Ir(cyclo[CH₂CHCHCHCHCH]) adsorbed on Ir(100) by rev-vdW-DF2 -> nearest-neighbour distance from adsorbate Ir to surface Ir 2.60 Å, max. Ir-C bond length (adsorbate) 2.26 Å, d_max(C-C) within the adsorbate 1.51 Å